First-principles data

[rev-vdW-DF2] TiZrCN [R3m], Ge substituting for C (next to 3 Ti and 3 Zr), 1 in 8 (remark: doubtful: it includes the strain energy of another functional's geometry): substitution energy = 3.53 eV
[WC] SnGe2Se2Te [P3m1], tin-site gallium, 1 of 4 replaced (remark: doubtful: it includes the strain energy of another functional's geometry): substitution energy = 0.25 eV
[PBEsol] rock-salt NaF [Fm-3m], Ag substituting for Na, 1 in 16: substitution energy = 3.82 eV
[PET-OMat-S (machine-learned potential)] C14 ZrAl2 [P63/mmc], Zn substituting for Al (site 1 of 2), 1 in 24: substitution energy = 0.06 eV
[PBEsol] Ba3ZrTi2O9 [Cmm2], F substituting for O (next to 2 Ti), 1 in 18: substitution energy = -0.18 eV
[LDA] B2AlAsSb2 [P3m1], arsenic-site germanium, 1 of 4 replaced (remark: doubtful: it includes the strain energy of another functional's geometry): substitution energy = 1.06 eV
[r2SCAN] Zn5S4Se [I-4], zinc-site mercury (next to 4 S), 1 of 15 replaced (remark: doubtful: it includes the strain energy of another functional's geometry): substitution energy = 1.64 eV
[r2SCAN] GeSi5N8 [Pm], nitrogen-site oxygen (site 7 of 8), 1 of 16 replaced: substitution energy = 1.43 eV
[PBEsol] BAs, Ge substituting for B in a sheet, 1 in 16 (remark: doubtful: it includes the strain energy of another functional's geometry): substitution energy = 0.66 eV
[PBEsol] MnSb (manganese antimonide) [P63/mmc], manganese-site nickel, 1 of 16 replaced: substitution energy = -0.53 eV
[r2SCAN] Ba2HfZrO6 [P4/mmm], oxygen-site fluorine (next to 2 Zr), 1 of 18 replaced (remark: doubtful: it includes the strain energy of another functional's geometry): substitution energy = 1.09 eV
[AM05] W6Re [P-1], Mo substituting for Re, 1 in 4 (remark: doubtful: it includes the strain energy of another functional's geometry): substitution energy = -0.28 eV
[PBE] ScIn2GaO6 [R3], gallium-site cadmium, 1 of 4 replaced: substitution energy = 3.57 eV
[PET-OMat-S (machine-learned potential)] MgPbSSe [R3m], Cl substituting for S, 1 in 7: substitution energy = -0.42 eV
[rev-vdW-DF2] NbWS3Te [P3m1], tellurium-site antimony, (0001) biaxial strain ε∥ = +0.8% (ordered-cell indexing), 1 of 4 sublattice sites: substitution energy = 1.09 eV
[PBEsol] Ta5Ge3 [Fmmm], germanium-site gallium (9-fold site), 1 of 12 replaced (remark: doubtful: it includes the strain energy of another functional's geometry): substitution energy = 0.01 eV
[PBEsol] NbW2MoSe8 [P3m1], tungsten-site indium (site 2 of 2), 1 of 8 replaced (remark: doubtful: it includes the strain energy of another functional's geometry): substitution energy = 4.19 eV
[rev-vdW-DF2] Ta2SiGe [Imm2], silicon-site bismuth, 1 of 8 replaced (remark: doubtful: it includes the strain energy of another functional's geometry): substitution energy = 2.49 eV
[PBEsol] ZrTi3O8 [C222], In substituting for Ti (site 1 of 2), 1 in 9: substitution energy = 6.86 eV
[MACE-MPA-0 (machine-learned potential)] InHF2 [P4/mmm], indium-site titanium, 1 of 8 replaced: substitution energy = -5.07 eV
[PBEsol] BaMg2Tl [Fm-3m], thallium-site mercury, 1 of 8 replaced: substitution energy = -0.22 eV
[LAK] Si2GeSn [R3m], tin-site gallium, 1 of 7 replaced (remark: doubtful): substitution energy = -0.20 eV
[r2SCAN] O3-type sodium chromium disulfide, sulfur-site bromine, 1 of 14 replaced: substitution energy = 0.82 eV
[RPBE+D3] In2BAs3 [P3m1], Sn substituting for B, under +3% of biaxial strain in the (0001) plane (on the ordered crystal's own axes), 1 in 4 (remark: doubtful: it includes the strain energy of another functional's geometry): substitution energy = -2.76 eV